DFT results

According to one-shot HSE06 on r2SCAN+rVV10 orbitals and geometries, a free-standing (100) film of 12 cation layers cut from antipolar orthorhombic (Pbca) HfO2 (indexed on a 10.0 × 5.2 × 5.0 Å cell, bare) (remark: not checked against measurements; the k-mesh can miss a band edge) has a mean ionization potential (IP) of the top and bottom surfaces of 8.19 eV, an EA (average of both surfaces) of 2.69 eV and a calculated Eg (counting any surface states) of 5.51 eV.
According to r2SCAN+rVV10, a free-standing (100) slab of monoclinic (P21/c) ZrO₂ with 6 cation layers (2 × (O → 2 F) per face per cell, cell area 28 Å²) (remark: not checked against measurements; the k-mesh can miss a band edge) has a mean ionization potential (IP) of the top and bottom surfaces of 7.47 eV, an EA (average of both surfaces) of 3.41 eV and a calculated Eg (counting any surface states) of 4.06 eV.
At the r2SCAN+rVV10 level, an antipolar Pbca Hf₀.₅Zr₀.₅O₂ (001) slab in vacuum (6 cation layers) (indices based on a 10.0 × 5.2 × 5.1 Å unit cell, layered Hf/Zr ordering, bare surfaces) (remark: not checked against measurements; the k-mesh can miss a band edge) shows a mean ionization potential (IP) of the top and bottom surfaces of 7.07 eV, an EA (average of both surfaces) of 3.09 eV and a calculated Eg (counting any surface states) of 3.98 eV.